Calculations on the (11-20) surface of Ge3SSeTe (P3m1, No. 156) (thickness t = 5.9 Å) with DFT-r2SCAN yield an ionization potential of 5.30 eV.

Calculations on the (001) surface of CdAg2 (Immm, No. 71) (thickness t = 9.0 Å) with DFT-PBEsol yield a density of states within about 0.2 eV of the Fermi level of 0.280 states/eV per atom.

Calculations on the (001) surface of Rh (Fm-3m) (17.2 Å film) with DFT-PBE yield a density of states within about 0.2 eV of the Fermi level of 1.487 states/eV per atom.

With r²SCAN+rVV10, we obtain for α-zirconium nitride iodide a mean electron mass of 0.45 electron masses.

With DFT-r2SCAN, we obtain for the (100) surface of PdPt4 (C2/m, No. 12) (thickness t = 8.0 Å) a calculated band gap of 0.00 eV.

Calculations on the (101) surface of AlKTe2 (I4/mcm, No. 140) (thickness t = 10.7 Å) with DFT-PBEsol yield a mean distance to the nearest neighbour of 2.802 Å, a distance between the film's outermost nuclei of 9.322 Å and a shortest distance between two atoms of 2.469 Å.

With DFT-r2SCAN, we obtain for Na2K2OCl2 (I4/mmm, No. 139) a volume of 26.3 Å³ per atom.

Calculations on HgPd2Pt (C2/m, No. 12) with MACE-MPA-0 (machine-learned potential) yield a shear modulus (Hill average) of 41.30 GPa, a Young's modulus (Hill average) of 113.7 GPa, a Poisson's ratio (Hill average) of 0.376, a longitudinal speed of sound in a polycrystal of 3.708 km/s, a transverse speed of sound in a polycrystal of 1.653 km/s and an elastic Debye temperature of 217.2 K.

With PBE+D3(BJ), we obtain for Si substituting for Ga (site 1 of 2) in GaSe (P-6m2) (1 in 16) a lattice constant a of 3.786 Å, a lattice constant c of 15.73 Å, a mean distance from the doped site to its 4 nearest neighbours of 2.386 Å and a change in volume per atom of -0.289 %.

Calculations on a nanosheet of antimony(III) telluride (R-3m, No. 166) (1-layer-thick film) with SevenNet-0+D3(BJ) (machine-learned potential) yield an energy of formation of -0.07 eV per atom.

Calculations on Ge_Sn⁰ in SnSi3CGe3 (P3m1, No. 156) (supercell size: 32 atoms) with DFT-r2SCAN yield a density of states within about 0.4 eV of the Fermi level of 0.063 states/eV per atom.

With PET-OMat-S (machine-learned potential), we obtain for the (110) surface of Co2MoNb3 (Fmm2, No. 42) (thickness t = 4.2 Å) a surface energy of 2.41 J/m².

Calculations on the (11-20) surface of AlBN2 (R3m, No. 160) (thickness t = 8.6 Å) with revPBE yield an ionization potential of 4.92 eV.

Calculations on the (11-20) surface of AlInO3 (R3c, No. 161) (thickness t = 10.4 Å) with RPBE (remark: doubtful: it includes the strain energy of another functional's geometry) yield a surface energy of 0.94 J/m².

With DFT-PBEsol, we obtain for the (100) surface of ordered In0.4Al0.6P (Imm2, No. 44) (thickness t = 6.0 Å) an ionization potential of 5.46 eV.

With PBE+D3(BJ), we obtain for Se_S⁰ in MoSSe (P-6m2, No. 187) (supercell size: 24 atoms) a mean outward shift of the defect site's first shell of neighbours of 0.026 Å and a largest shift of a host atom of 0.026 Å.

With DFT-PBEsol, we obtain for the (110) surface of Co2MoTa3 (Fmm2, No. 42) (thickness t = 6.4 Å) a mean distance to the nearest neighbour of 2.480 Å, a distance between the film's outermost nuclei of 5.101 Å and a shortest distance between two atoms of 2.415 Å.

Calculations on H_i⁰ in ordered Si0.5Ge0.5 (P21, No. 4) (supercell size: 32 atoms) with DFT-r2SCAN yield a calculated widest gap near the Fermi level of 0.343 eV and a calculated gap between filled and empty levels of 0.000 eV. In the lab, Si0.5Ge0.5 (alloy, amorphous) shows an optical gap of 1.45 eV (film, hydrogenated a-Si,Ge:H, about 50 at.% Ge, glow discharge, Tauc plot).

Calculations on the (111) surface of vacancy-ordered double perovskite rubidium hexachlorotellurate (thickness t = 18.3 Å) with LAK yield an electron affinity of 3.36 eV.

With DFT-PBE, we obtain for C_i⁰ in Ir2CuS4 (I41/amd, No. 141) (28-atom host supercell, chemical potentials taken from the elemental phases) a defect formation energy of 2.83 eV.

With SevenNet-0 (machine-learned potential), we obtain for ordered W0.5Mo0.5N (P3m1, No. 156) a lowest optical phonon at the zone centre (negative if imaginary) of 35.18 cm⁻¹.

With DFT (LDA), we obtain for the (010) surface of PdPtSi2 (P21/m, No. 11) (thickness t = 5.3 Å) a work function of 4.97 eV.

With DFT-PBE, we obtain for the (100) surface of Ag3Pd (I4/mmm, No. 139) (thickness t = 8.2 Å) a mean distance to the nearest neighbour of 2.827 Å, a distance between the film's outermost nuclei of 6.199 Å and a shortest distance between two atoms of 2.791 Å.

With DFT-r2SCAN, we obtain for a neutral Ga vacancy (site 2 of 2) in InGaAl2N4 (Cm) (32-atom cell) a net spin moment of the cell of 3 μB and a largest spin moment on one atom of 0.525 μB.

With PET-MAD-S 1.6 (machine-learned potential), we obtain for WSnS2Te2 (Imm2) a bulk modulus of 30 GPa.

With PET-OMAD-S+D3(BJ) (machine-learned potential), we obtain for Bi2BrI5 (Cm) a volume of 37.0 Å³ per atom.

Calculations on Ti substituting for Al in rhombohedral BiAlO3 (R3c) (1 in 8) with SevenNet-0+D3(BJ) (machine-learned potential) yield a substitution energy of -0.12 eV.

Calculations on ordered Zn0.75Cd0.25S (P-43m, No. 215) with PET-OMAD-S+D3(BJ) (machine-learned potential) yield a shear modulus (Hill average) of 27.75 GPa, a Young's modulus (Hill average) of 74.30 GPa, an energy of mixing from ZnS and CdS in the F-43m structure of 13.56 meV/atom, a Poisson's ratio (Hill average) of 0.339, a longitudinal speed of sound in a polycrystal of 5.002 km/s and a transverse speed of sound in a polycrystal of 2.470 km/s.

With DFT-PBE, we obtain for the (110) surface of FePt2Hg (P4/mmm) (8.1 Å film) a surface energy of 1.28 J/m².

Calculations on Bi3SbTe6 (R3m, No. 160) with r²SCAN+D3(BJ) yield a lattice constant a of 4.365 Å and a lattice constant c of 62.55 Å.

Calculations on ZrSSe (P3m1, No. 156) with HSE06@PBE yield a calculated widest gap near the Fermi level of 1.366 eV and a calculated gap between filled and empty levels of 1.366 eV. Measurements on ZrSSe (P-3m1) find a band gap of 1.46 eV (single crystal, n-type, approximate).

Calculations on Hf4C3N (Pm-3m, No. 221) with DFT-r2SCAN yield a density of states within about 0.4 eV of the Fermi level of 0.175 states/eV per atom.